Calculated properties

DFT-r2SCAN run on orthorhombic IrMo2Ni (Pmm2) finished: bulk modulus = 292 GPa
r2SCAN+U run on Mn2FeO4 (C2/c) finished: bulk modulus = 163 GPa